1. low-density amorphous InGaZnO₄ (5.24 g/cm³), O atom (bonded to 1 In, 1 Ga and 1 Zn; 3.32 Å from the defect) at an O vacancy (charge 0; the missing O was bonded to 3 In and 1 Zn; nearest metals In at 1.5 Å, In at 2.0 Å, Zn at 2.8 Å, In at 2.8 Å and In at 3.3 Å): LAK on r²SCAN geometries (remark: such values missed their lab check; a learned potential made the glass) ¹⁷O quadrupolar coupling constant C_Q 4.89 MHz
2. gas-phase reaction [ZnMeBr]2 → 2 ZnMeBr: a collision-limit estimate on ωB97M-V//PBE0-D3(BJ) (remark: not checked against measurements) upper bound on log10(k∞/s⁻¹) at 200 °C 9.1, upper bound on log10(k∞/s⁻¹) at 300 °C 10.4, upper bound on log10(k∞/s⁻¹) at 400 °C 11.2
3. reaction Cu(acac)* + H* → Cu* + Hacac* on Cu(111), Hacac: acetylacetone (enol), acac: acetylacetonate: rev-vdW-DF2 (remark: this method puts whole depositions too far uphill) ΔE of reaction with adsorbates at infinite separation 0.47 eV
4. bare C54 TiSi₂(001) surface, reaction C3H9Si* + H2O → C3H10Si + OH* at a full inhibitor layer of (dimethylamino)trimethylsilane (bound by SiMe3(NMe2) → SiC3H9* + C2H6N*; 1.3 per nm²), 1.57 nm² periodic slab, gas held at 10 Pa: transition-state theory on rev-vdW-DF2//r²SCAN+rVV10 (remark: r2SCAN+rVV10 missed its lab check on layers' densities and losses; the slab has a lower form; with estimated vibrations) Arrhenius parameter Ea for the rate constant from the adsorbed state at 250 °C 0.42 eV, log10[k(250 °C)/s⁻¹] for the adsorbed precursor state reacting 8.2, base-10 logarithm of the reverse rate coefficient in s⁻¹ at 250 °C 3.2, log10 γ (γ = reaction probability per collision) at 250 °C -2.2
5. lithium vacancy on the aluminum/lithium-terminated (110) face of L1_2-ordered Al₃Li, surface atoms displaced to the lowest-energy structure found in the as-cut cell: r²SCAN (remark: not checked against measurements; this form of the face wouldn't be stable in equilibrium) effective attempt frequency ν* (Vineyard) for migration along [001] 20 THz, imaginary frequency at the top of the migration barrier along [001], given as a positive number 3.2 THz
6. gaseous Mo(thd)3, thd: 2,2,6,6-tetramethyl-3,5-heptanedionato: ωB97M-V//PBE0-D3(BJ) spin-state splitting EBS-doublet − E_quartet 75.6 kJ/mol
7. bare RuAl(110), Mo atom (in Cl4Mo; bonded to 4 Cl, and to 2 Ru and Al of the surface) of reacted MoCl5 (split into Cl4Mo (on Al and Ru) and Cl (on Al and Ru)), coverage 1.00 per nm²: r²SCAN ΔSCF on r²SCAN+rVV10 geometries (remark: not checked against measurements; other products may be lower; about the mean of a spin-split line; less sure for a transition metal in a compound) vacuum-referenced Mo 3d5/2 binding-energy shift from Mo bonded to 6 C in gas-phase molybdenum hexacarbonyl (using the adsorbate-free surface's work function) -1.66 eV, initial-state part of the Mo 3d5/2 shift (relative to Mo bonded to 6 C in gaseous hexacarbonylmolybdenum, after adding the adsorbate-free surface's work function) 1.50 eV, final-state (screening) part of the Mo 3d5/2 shift (relative to Mo bonded to 6 C in gaseous hexacarbonylmolybdenum, after adding the adsorbate-free surface's work function) -3.16 eV
8. wurtzite-structure Al₀.₆₇Sc₀.₃₃N with 8.33% of its cation sites occupied by La, (0001) film, εxx = εyy = -1%, single SQS cell (Al₂₈Sc₁₆La₄N₄₈): GGA-PBEsol (remark: the same calculation in HSE06 missed its lab check) calculated E_gap (counting any defect levels) 2.56 eV
9. Ne–Pd pair (neutral atoms, isolated), lowest-lying state found, measured from the free-atom dissociation limit: scalar-relativistic PBE0 (remark: not checked against measurements) interatomic potential at 0.2 Å 8576.8 eV, interatomic potential at 0.25 Å 5280.2 eV, interatomic potential at 0.3 Å 3443.0 eV, interatomic potential at 0.35 Å 2369.3 eV, interatomic potential at 0.4 Å 1700.7 eV, interatomic potential at 0.45 Å 1242.1 eV
10. a Ga vacancy near the interface of amorphous Al2O3 on amorphous InGa3Zn2O8, 2.2 Å into the amorphous InGa3Zn2O8 from interface 1: r²SCAN (remark: one site in one model; the glass itself may hold the carrier; includes a wider rearrangement of the stack; the same calculation in HSE06 missed its lab check) E(+1/0) − EV, with EV of amorphous InGa₃Zn₂O₈ 0.26 eV, E(0/-1) − EV, with EV of amorphous InGa₃Zn₂O₈ 0.51 eV
11. GaAs, Ru_Ga center, defects of charge +1 at 1 × 10²⁰ cm⁻³, no scattering by free electrons or holes: HSE06 (partly with r²SCAN force constants) + T-matrix and Boltzmann transport (remark: the same calculation in r2SCAN missed its lab check on dopants that give free carriers; the defect's scattering is probably a little low; from a small supercell, whose images affect the defect strongly) average phonon-defect scattering rate at 0.5 THz 0.0058 ns⁻¹, average phonon-defect scattering rate at 1 THz 0.091 ns⁻¹, average phonon-defect scattering rate at 1.5 THz 0.79 ns⁻¹, average phonon-defect scattering rate at 2 THz 6.9 ns⁻¹, average phonon-defect scattering rate at 3 THz 19 ns⁻¹, average phonon-defect scattering rate at 4 THz 8.0 ns⁻¹
12. the reaction Al(N(CH3)2)2(acac)* → Al(N(CH3)2)(acac)* + N(CH3)2* on Al/Co-terminated CoAl(110), acac: acetylacetonate: harmonic transition-state theory on r²SCAN+rVV10//rev-vdW-DF2 (remark: the same calculation in rev-vdW-DF2 missed its lab check on barriers; the program warned about an electronic state; the slab's lower magnetic state isn't used) log10 of the forward rate constant in s⁻¹ at 200 °C 2.4, log10 of the forward rate constant in s⁻¹ at 300 °C 4.4, log10 of the forward rate constant in s⁻¹ at 400 °C 5.8, log₁₀(k_−1/s⁻¹), reverse step, per site with θ = 1 for each reacting adsorbate, T = 300 °C 1.6, base-10 logarithm of the reactive sticking coefficient at 300 °C 0.0
13. reactant complex of the gas-phase protolysis Ir(MeCp)(chd) + HCOOH → Ir(HCOO)(chd) + MeCpH, singlet; MeCpH: 1-methylcyclopentadiene, chd: 1,3-cyclohexadiene: ωB97X-D3(BJ) interatomic distance R(Ir-C) for the bond cleaved during the reaction 2.18 Å, Mayer bond order (MBO) of the Ir–C bond cleaved during the reaction 2.10, interatomic distance R(H-O) for the bond cleaved during the reaction 0.99 Å, Mayer bond order (MBO) of the H–O bond cleaved during the reaction 0.88, Ir–O distance (bond formed in the reaction) 3.51 Å, Ir-O Mayer bond order (bond formed by the reaction) 0.00
14. a-InZnO (In:Zn = 1:1), Zn atom (bonded to 4 O; 3.50 Å from the defect) at an O vacancy (charge 0; the missing O was bonded to 3 In; nearest metals In at 1.8 Å, In at 1.9 Å, In at 2.7 Å, Zn at 3.0 Å and Zn at 3.3 Å): r²SCAN (remark: such values missed their lab check; a learned potential made the glass) ⁶⁷Zn NQCC (C_Q) 28.2 MHz, electric-field-gradient (EFG) asymmetry η 0.56
15. the gas-phase dissociative electron attachment e⁻ + AlF(NH2)2 → Al(NH2)2⁻ + F: ωB97M-V//ωB97X-D3(BJ) (remark: not checked against measurements) thermochemical threshold at 0 K 5.83 eV
16. gaseous Sn(allyl)2, name: bis(allyl)tin: PBE0-D3(BJ)//ωB97X-D3(BJ) (remark: not checked against measurements) vertical ionization energy 7.51 eV, IP_ad (cation rearranges during geometry optimization) 7.04 eV, electron affinity (adiabatic, anion rearranged) 0.76 eV, vertical electron detachment energy of the rearranged anion 1.25 eV
17. a-GaZnO (Ga:Zn = 1:2), O atom (neighbours Ga at 1.84 Å (which has 3 O), Zn at 1.92 Å (4 O), Zn at 2.16 Å (4 O); 3.21 Å from the defect) at an O vacancy (charge +1; the missing O was bonded to 1 Ga and 3 Zn; nearest metals Ga at 1.6 Å, Zn at 2.3 Å, Zn at 2.4 Å, Zn at 2.5 Å and Ga at 3.5 Å): HSE06 on r²SCAN geometries (remark: a learned potential made the glass; this form is never the stable one in HSE06) site-projected s spin magnetisation (PAW sphere) 0.005 electrons, p contribution to the atom's net spin in its projector augmented-wave (PAW) sphere 0.059 electrons
18. the gas-phase dissociation TeO(OH)2⁺ → TeO(OH) + OH⁺: ωB97M-V//ωB97X-D3(BJ) (remark: not checked against measurements) D(0 K) 6.16 eV
19. Mo(NH)F₃* → Mo(HF)NF₂* on the Mo/N-terminated β-Mo₂N(001) surface: optB88-vdW//rev-vdW-DF2 (remark: the same calculation in rev-vdW-DF2 missed its lab check) activation energy from the adsorbed reactant 2.17 eV
20. InSb (F-43m), shear displacement of 1/2[1-10] across the (111) slip plane, shuffle set, 2% biaxial tensile strain in the slip plane: PBEsol on r²SCAN geometries (remark: not checked against measurements) γus (normal and lateral relaxation) 582 mJ/m²
21. cleavage of the HfCl₃–O₂CH bond in gas-phase HfCl₃(O₂CH): PBE0-D3(BJ)//ωB97X-D3(BJ) (remark: not checked against measurements) bond dissociation energy D_0 5.41 eV
22. O in place of one Co atom in the top plane of the ferromagnetic Co(0001) surface, O relaxes off the site: rev-vdW-DF2 (remark: metastable, as the impurity lies lower away from the site) vertical position of O above the clean surface's outermost atoms 0.77 Å, off-centre displacement of the oxygen atom 1.33 Å, closest oxygen–cobalt contact distance 1.81 Å, net Bader charge of O -0.93 e, change in the slab's magnetic moment -0.8 μB, maximum atomic displacement d_max in the host 0.41 Å
23. aluminum vacancy defect on the (210)-oriented surface of CsCl-type RhAl terminated by Al atoms, ideal bulk truncation, energetically most favorable termination: GGA-PBEsol (remark: the same calculation in r2SCAN missed its lab check on pure metals' adatoms) migration energy along [001] 1.24 eV, effective diffusion barrier along [001], formation energy plus migration barrier, stoichiometric crystal at 300 °C 1.70 eV, migration barrier across [001] 2.21 eV, activation energy for diffusion perpendicular to [001] (formation + migration), stoichiometric crystal at 300 °C 2.66 eV
24. cleavage of the Ni(CO)₂–N₂ bond in gas-phase Ni(CO)₂(N₂): r²SCAN-D4//ωB97X-D3(BJ) (remark: not checked against measurements) bond dissociation energy D_0 0.88 eV
25. a-InZnO (In:Zn = 1:2), O atom (bonded to 3 Zn at 1.89 to 1.91 Å), non-defective cell, melt-quench realization 2: r²SCAN (remark: such values missed their lab check; a learned potential made the glass) ¹⁷O quadrupolar coupling constant C_Q 3.92 MHz, electric-field-gradient (EFG) asymmetry η 0.38
26. (2×1)-reconstructed Si(100) surface with each dimer capped by one OH and one H and all OH on the same side of the row, band of the wag of CH2 bonded to C and N (mixed with the umbrella of CH3 bonded to C; 3 modes per cell) at the reacting site after the step O-H* + Hf(NEtMe)4 → O-Hf(NEtMe)3* + HNEtMe, cell area 1.2 nm²: r²SCAN+rVV10 (remark: not checked against measurements; this method's intensities are noisy on Si and Ge, and weak ones by twofold or more; the product may have lower forms) infrared intensity per cell for polarization perpendicular to the surface 4.8 km/mol
27. gas-phase dissociation SnMe3(vinyl)⁺ → SnMe2(vinyl)⁺ + CH3: ωB97M-V//ωB97X-D3(BJ) (remark: not checked against measurements) D(0 K) 0.65 eV
28. 4H-SiC (P63mc), interstitial H next to interstitial O, 4H polytype, charge +1, Cs symmetry, local vibrational mode: the 4th highest of 7, a bend or wag of H across its bond to C: r²SCAN harmonic frequency ω 1082 1/cm, wavenumber ν̃ in the harmonic approximation (C-13 rather than C-12 at a site 1.09 Å away from the defect's H) 1075 1/cm
29. OH-covered Cu₂O(100) (5.6 bridging OH per nm²), a model for native Cu oxide, (cyclopentadienyl)trimethoxohafnium adsorbed, 1.43 nm² periodic slab, gas held at 10 Pa: transition-state theory on r²SCAN+rVV10 (remark: not checked against measurements) log10 of the equilibrium fractional coverage by the intact molecule at 250 °C, ignoring reactions -5.2
30. bare Mo(110), surface Mo atom (bonded to H and 10 Mo; level with the adsorbate-free surface's top heavy atom; one of 2 alike) beside the adsorbed product of the step SiHMe3 → SiMe3* + H*, coverage 0.89 per nm²: r²SCAN+rVV10 (remark: the product may have lower forms) bond length d(Mo-H) 1.90 Å, d_min(Mo–Mo) 2.65 Å, maximum Mo–Mo bond length 3.15 Å
31. gas-phase reaction e + RuO₂F → RuO₂ + F⁺ + 2e: B2GP-PLYP-D3(BJ)//ωB97X-D3(BJ) (remark: not checked against measurements) thermochemical threshold at 0 K 21.53 eV
32. CH₃CO* + O* -> CH₂CO* + OH* on Ir (111): RPBE//rev-vdW-DF2 (remark: not checked against measurements) ΔE of reaction with adsorbates at infinite separation 0.69 eV